{"compound": "Si on As's site with added H near the interface of Al2O3 on As-terminated In0.5Ga0.5As(001)", "system": "distance from interface 1 3.8 Å, within In₀.₅Ga₀.₅As, upper (001) face ending in As and adjoining Al₂O₃", "method": "TASK", "remark": "one site in one model; one charge is only metastable; the passivant doesn't stay bonded at the defect; its depth differs with its charge; the same calculation in HSE06 missed its lab check", "0/-1 trap level above the In₀.₅Ga₀.₅As valence band edge [eV]": 1.49, "0/-2 trap level above the In₀.₅Ga₀.₅As valence band edge [eV]": 1.03}
{"compound": "V_As near the interface of coherently strained In₀.₅Al₀.₅As on In₀.₅Ga₀.₅As(001)", "system": "z = 6.6 Å into In₀.₅Ga₀.₅As, with z = 0 at interface 1, site surrounded by 2 Ga and 2 In nearest neighbours", "method": "HSE06", "remark": "one site in one model; one charge is only metastable; this method missed its lab check", "+3/+1 trap level above the In₀.₅Ga₀.₅As valence band edge [eV]": -0.29, "conduction band minimum of In₀.₅Ga₀.₅As minus the (+3/+1) charge transition level [eV]": 0.80, "+3/+1 trap level above the In₀.₅Al₀.₅As valence band edge [eV]": -0.06, "conduction band minimum of In₀.₅Al₀.₅As minus the (+3/+1) charge transition level [eV]": 1.40, "+2/+1 trap level above the In₀.₅Ga₀.₅As valence band edge [eV]": -0.58, "conduction band minimum of In₀.₅Ga₀.₅As minus the (+2/+1) charge transition level [eV]": 1.09}
{"compound": "As_Ga near the interface of pseudomorphic In₀.₅Ga₀.₅As on InP(001)", "system": "5.2 Å inside the In₀.₅Ga₀.₅As layer from interface no. 1, 4-fold As coordination", "method": "TASK", "remark": "one site in one model; the same calculation in HSE06 missed its lab check", "+2/+1 trap level above the In₀.₅Ga₀.₅As valence band edge [eV]": 0.13, "+1/0 trap level above the In₀.₅Ga₀.₅As valence band edge [eV]": 0.45}